With MACE-MPA-0 (machine-learned potential), we obtain for L12 Ni3Pt a bulk modulus B0 of 213 GPa.